Calculations on Ti2IrS6 (space group C2/m, No. 12) with r²SCAN+rVV10 yield an energy cost of exfoliation per unit area (ΔE_exf) of 20.9 meV/Å^2, an E_exf of 67 meV per atom, an exfoliation energy for a more favorable stacking order of 21.9 meV/Å^2, a monolayer density of states at the Fermi level of 0.28 per eV per atom and a monolayer WF of 6.18 eV.

With r²SCAN+rVV10, we obtain for ScPSe2S2 (space group P-1, No. 2) a single-layer thickness (outermost atoms, center to center) of 5.25 angstrom, an interlayer d-spacing of the bulk of 6.82 angstrom and a distance of closest approach between atoms of different layers of 3.66 angstrom.

With r²SCAN+rVV10, we obtain for a self-trapped hole polaron in C16H14CuIN2S3 (space group P-1, No. 2) an E_trap of 0.16 eV, an E_t − E_v of 0.33 eV and a lattice distortion energy of 0.17 eV.

Calculations on interstitial O in cubic Sc2O3 (space group Ia-3) (in the growth that favours it most) with r²SCAN with HSE06 band edges yield a midgap formation energy of 0.94 eV.

With RPA+ on HSE06's orbitals, we obtain for Cl_{i} diffusion in bulk 2H-WS2 (q=+1) (remark: In this method r2SCAN's two structures are level within 0.03 eV, so they probably aren't its own minimum and saddle, and its own barrier may be higher; The program warned of gap_may_close; this method missed its lab check) an activation energy for migration in the (0 0 1) plane of 0.00 eV.

With DFT-r2SCAN, we obtain for a Ni2Pd5(001) slab (space group I4/mmm, No. 139) (outermost layer Pd, subsurface Pd, Pd, Pd and Ni) a work function Φ of 5.07 eV.

Calculations on the (103) surface of CaCrNiAs2 (space group I-4m2) (ending in Cr over As and, on the other side, ending in Ni over As) with DFT-r2SCAN yield an average surface energy of 0.67 J/m^2 and a mean direction-averaged surface stress (tensile positive) of 0.7 N/m.

Calculations on the W_{Nb} defect in fergusonite LaNbO4 (space group C2/c, No. 15) with DFT-HSE06 yield a (+1/0) thermodynamic transition level above the valence band edge of 4.06 eV and a (+1/0) thermodynamic transition level below the conduction band edge of 1.31 eV.

With DFT-r2SCAN, we obtain for the V_{Hf}^{0} defect in Hf3Co2Si3 (space group Cmcm, No. 63) (site 4c at 0 0.13 0.25, Hf-rich) a ΔE_f without atomic relaxation of 4.12 eV and a change in net magnetisation of -1.3 Bohr magnetons.

Calculations on a LiEu4(CN2)3I3(11-21) slab (space group P63/mmc, No. 194) (outermost layer N, subsurface Eu2I and, on the other side, outermost layer N, subsurface I) with DFT-r2SCAN yield an average surface energy of 0.58 J/m^2 and a mean direction-averaged surface stress (tensile positive) of 0.0 N/m.

Calculations on a random mixed crystal of Gd2Mo0.5Ti1.5O7 (space group I41/a, No. 88) with DFT-HSE06 yield a theoretical electronic band gap of 1.67 eV.

Experiment gives ZnS (phase not stated) a defect level above the valence band of 0.15 eV (for Li, acceptor). With r²SCAN with HSE06 band edges, we obtain for the Li_{Zn} defect in 8H-ZnS (space group P63mc, No. 186) (site 2b at 1/3 2/3 0.12) (remark: further charges may be stable) a (0/-1) thermodynamic transition level above the valence band edge of 0.43 eV and a (0/-1) thermodynamic transition level below the conduction band edge of 2.95 eV.

Calculations on Mg_{C}–O_{C} in cubic diamond (C) with DFT-HSE06 (remark: another spin is within 0.1 eV) yield a net spin moment at charge +1 of 3 Bohr magnetons and a net spin moment at charge 0 of 2 Bohr magnetons.

Calculations on Sn on In's site in InGa3O6 (space group Cm) with DFT-HSE06 (remark: The perfect crystal gains by a distortion that a defect or a carrier set off in another calculation, so it is probably unstable at 0 K, and these numbers are for the undistorted form) yield a (+1/0) thermodynamic transition level above the valence band edge of 3.33 eV and a (+1/0) thermodynamic transition level below the conduction band edge of 0.02 eV.

With r²SCAN+U, we obtain for a SrV2O5(021) slab (space group Pmmn, No. 59) (outermost layer O, subsurface O and V) a filled surface-state level above E_v of 0.76 eV, a depth of empty surface states below the conduction band minimum of 0.27 eV and a directionally averaged tensile surface stress of 0.4 N/m.

Calculations on the (100) surface of Ag2HgSiSe2S2 (space group C2) (ending in half a plane of Ag over Se) with DFT-r2SCAN yield a vertical relaxation of surface silver (negative towards the centre of the slab) of -1.15 angstrom.

With r²SCAN with HSE06 band edges, we obtain for the V_{Hf} defect in CuScHfS4 (space group Imma, No. 74) (in the growth that favours it most) (remark: further charges may be stable) a midgap formation energy of 3.14 eV.

Calculations on a La2NCl3(110) slab (space group Ibam, No. 72) (outermost layer a half-occupied layer of Cl, subsurface Cl, from the bulk band edges) with DFT-r2SCAN yield an electron affinity of 2.42 eV.

Calculations on interstitial Ag in AgInS2 (space group R-3m) (in the growth that favours it most) with r²SCAN with HSE06 band edges yield a formation energy in the +1 charge state with the Fermi level at the valence band maximum of -0.13 eV and a formation energy in the 0 charge state with the Fermi level at the valence band maximum of 0.77 eV.

Calculations on a Ca2YAu3(110) slab (space group Cmmm, No. 65) (outermost layer Au, subsurface Ca, Au and Y) with DFT-r2SCAN yield a work function Φ of 3.40 eV.

Calculations on interstitial H in MgZnSe2 (space group Cm) with DFT-HSE06 yield a (+1/-1) thermodynamic transition level above the valence band edge of 1.72 eV and a (+1/-1) thermodynamic transition level below the conduction band edge of 1.28 eV.

With r²SCAN with HSE06 band edges, we obtain for the Na_{Ca} defect in CaO (in the growth that favours it most) (remark: further charges may be stable) a formation energy in the 0 charge state with the Fermi level at the valence band maximum of 0.91 eV and a formation energy in the -1 charge state with the Fermi level at the valence band maximum of 1.72 eV.

With DFT-HSE06, we obtain for the V_{W} defect in YWN3 (space group C2/c, No. 15) (remark: further charges may be stable) a (+3/+2) thermodynamic transition level above the valence band edge of 0.67 eV, a (+3/+2) thermodynamic transition level below the conduction band edge of 2.70 eV, a (+2/0) thermodynamic transition level above the valence band edge of 1.58 eV, a (+2/0) thermodynamic transition level below the conduction band edge of 1.79 eV, a (0/-1) thermodynamic transition level above the valence band edge of 2.70 eV and a (0/-1) thermodynamic transition level below the conduction band edge of 0.68 eV.

Calculations on the Sm_{Na} defect in Na3SmBr6 (space group R-3, No. 148) (site 6c at 0 0 0.31, in the growth that favours it most) with r²SCAN+rVV10 with HSE06 band edges yield a midgap formation energy of -1.17 eV.